Task: estimate the HSE06 + Boltzmann transport with a constant relaxation time result for monoclinic HfPdGe (space group P2$_{1}$/m) (r2SCAN cell and atomic positions, with c > a > b) (remark: the same calculation in r2SCAN missed its lab check on Hall coefficients for a constant mean free path; so anisotropic that a polycrystal's value can lie far from the mean).
Answer: directionally averaged low-field Hall coefficient R$_{0}$ at T = 295 K 8.87 ×10⁻¹⁰ m³/C

Q: What does transition-state theory on rev-vdW-DF2//r²SCAN+rVV10 (no better than guessing on published processes) give for the initial uptake of tetrakis(dimethylamido)hafnium after the inhibitor hexafluoroacetylacetone (enol) (100 Pa; a full layer wherever it stays) on W(110) (bare) against a-Si$_{3}$N$_{4}$ terminated by NH$_{2}$ at 4.3 per nm² and NH at 4.3 per nm² (precursor gas at 10 Pa) (remark: this method missed its lab check on sticking probabilities; first steps on ideal surfaces, not a film's selectivity; one patch of a glass that a learned potential made; the slab has a lower form; this approach missed its lab check on selectivity; uptake on Si3N4 may be too low; uptake on W(110) is rough)?
A: The log10 of the W(110)/Si$_{3}$N$_{4}$ uptake rate ratio at 150 °C is 24.6, the log10 of the W(110)/Si$_{3}$N$_{4}$ uptake rate ratio at 250 °C is 19.9 and the log10 of the W(110)/Si$_{3}$N$_{4}$ uptake rate ratio at 350 °C is 16.7.

Task: estimate the hybrid DFT (HSE06) result for an Al–N defect pair (Al$_{Zr}$–N$_{O}$) in monoclinic ordered Hf$_{0.5}$Zr$_{0.5}$O$_{2}$ (space group Pc) (alloy with ordered site occupancies, energetically preferred defect structure taken separately for each charge) (remark: the supercell may bias an open shell's anisotropy; not checked against measurements).
Answer: dE_f/dε_∥ ((001) biaxial strain, tension positive, charge state +3, E$_{F}$ = E$_{VBM}$) -75 meV/% and strain sensitivity of the charged-state formation energy at the VBM, q = +3, uniaxial tensile stress along [100], signed per unit tensile strain -59 meV/%

Q: What does harmonic transition-state theory on rev-vdW-DF2 give for the hydrogenation of hfac* by H$_{2}$O* to hfacH* and OH* on Ru(0001) (Hhfac: hexafluoroacetylacetone (enol), hfac: hexafluoroacetylacetonate) (remark: this method missed its lab check on barriers)?
A: The log10(k$_{rev}$/s⁻¹) at 300 °C, per site at unit coverages is 12.0.

Q: What does PBE0-D3(BJ)//ωB97X-D3(BJ) give for the gas-phase dissociative ionization e⁻ + AlMe(OSiH3) → AlMe + SiH3O⁺ (rearranged) + 2 e⁻ (remark: not checked against measurements)?
A: The thermochemical reaction threshold ΔE(0 K) is 10.51 eV.

Task: estimate the harmonic transition-state theory on optB88-vdW//rev-vdW-DF2 result for the elementary step *OH → *H + *O on Mo(321) (remark: the same calculation in rev-vdW-DF2 missed its lab check on barriers).
Answer: lg(k$_{fwd}$/s⁻¹) at 200 °C 5.0, lg(k$_{fwd}$/s⁻¹) at 300 °C 6.4, lg(k$_{fwd}$/s⁻¹) at 400 °C 7.3 and log10(k$_{rev}$/s⁻¹) at 300 °C, per site at unit coverages -1.1

Task: estimate the PBE0-D3(BJ) result for gaseous CdMe.
Answer: μ 0.07 D, HOMO eigenvalue -5.01 eV, calculated E$_{LUMO}$ − E$_{HOMO}$ 2.76 eV, E$_{ZPE}$ 89.0 kJ mol⁻¹, S⦵(298 K) 264 J/(mol K) and harmonic frequency of the strongest IR band 1044 cm^-1

Q: What does HSE06//r²SCAN+rVV10 give for amorphous SiO2 with 4.1 Si-CH3 per nm² (remark: one small patch, and a learned potential made the glass; a thin slab's edges, which may be those of its other face)?
A: The valence band edge position vs. vacuum is -7.93 eV.

Task: estimate the optB88-vdW//rev-vdW-DF2 result for adsorbed CHC(CF$_{3}$)O on Ir(211) (remark: the same calculation in rev-vdW-DF2 missed its lab check).
Answer: energy of formation from CH$_{4}$(g), H$_{2}$O(g), HF(g) and H$_{2}$(g) 3.96 eV

Q: What does r²SCAN+rVV10 give for the reaction Mo(CO)6 → Mo(CO)5* + CO on β-Si3N4(0001) with 6.0 Cl and 6.0 NH per nm² (1.50 nm² cell)?
A: The Mo–Cl separation at the saddle point for the bond that forms is 3.29 Å, the Mo–C separation at the saddle point for the bond that breaks is 3.13 Å, the lower limit on the imaginary-mode wavenumber at the TS is 86 cm^-1 and the ΔE$_{ZPE}$ of the transition state with respect to the isolated reactants is -0.03 eV.

Q: What does CCSD(T)//ωB97X-D3(BJ) give for dissociative electron capture by gaseous Y(SiH$_{3}$)$_{3}$ to form the Y(SiH$_{3}$)$_{2}$⁻ anion and neutral SiH$_{3}$ (remark: not checked against measurements)?
A: The thermochemical reaction threshold ΔE(0 K) is 0.80 eV.

Q: What does DFT (LDA) give for Ce-doped antipolar orthorhombic Pbca Hf$_{0.5}$Zr$_{0.5}$O$_{2}$ with 6.25% of the cation sites occupied by Ce (epitaxially strained to the (111) plane of the polar phase at +1% biaxial strain, in its own lowest-energy orientation, single Hf$_{15}$Zr$_{15}$Ce$_{2}$O$_{64}$ SQS) (remark: not checked against measurements)?
A: The shortest pseudocubic lattice parameter is 5.032 Å, the intermediate pseudo-cubic cell parameter is 5.058 Å and the longest pseudocubic lattice parameter is 5.228 Å.

Task: estimate the HSE06 + one-dimensional multiphonon theory result for a substitutional Ti impurity in Si (total magnetic moment 0 μB for q = 0 and 1 μB for q = -1) (remark: from an extrapolated curve; other routes probably dominate; such values missed their lab check badly, and real capture can be far faster).
Answer: electron capture cross-section σ$_{n}$ at room temperature via direct multiphonon emission, defect charge q = 0 before capture 2.1e-17 cm², electron capture cross-section σ$_{n}$ at 150 K via direct multiphonon emission, defect charge q = 0 before capture 7.9e-18 cm², electron capture cross-section σ$_{n}$ at 450 K via direct multiphonon emission, defect charge q = 0 before capture 4.4e-17 cm², electron trapping coefficient at room temperature via direct multiphonon emission, trap charge state 0 prior to capture 4.3e-10 cm³/s and apparent activation energy for thermally activated electron capture, from σ$_{n}$(T) near 300 K, capture at charge 0 0.05 eV

Q: What does DFT (PBEsol) give for orthorhombic Pd$_{2}$Tl (space group Pnma) (r2SCAN cell and atomic positions, with c > a > b)?
A: The Sharvin conductance per unit area through the (001) plane is 0.616 ×10¹⁵ S/m², the Sharvin conductance per unit area through the (100) plane is 0.324 ×10¹⁵ S/m², the Sharvin conductance per unit area through the (010) plane is 0.531 ×10¹⁵ S/m², the Sharvin conductance per unit area through the (110) plane is 0.474 ×10¹⁵ S/m², the Sharvin conductance per unit area through the (101) plane is 0.437 ×10¹⁵ S/m² and the Sharvin conductance per unit area through the (011) plane is 0.593 ×10¹⁵ S/m².

Q: What does rev-vdW-DF2 with HSE06 band edges give for a substitutional Ru impurity at the In site in InP (each chemical potential set to the energy per atom of the pure element) (remark: not checked against measurements)?
A: The defect formation enthalpy with the Fermi energy at midgap is 1.44 eV and the most stable charge state with the Fermi level at midgap is 1 e.

Task: estimate the r²SCAN+rVV10 result for substitutional aluminum at the Hf site in the 180° polarization domain wall lying on (100) in Pca2_1 HfO$_{2}$ (wall without tetragonal-mode reversal or polar-layer shift, moving with O kept inside its cation tetrahedron, one q = -1 defect per 51 Å² of wall, located at (0, 0, 0) in the non-polar parent cell) (remark: not checked against measurements; depends on the cell's width).
Answer: barrier to domain-wall motion in the defect-free reference, same wall area 0.308 eV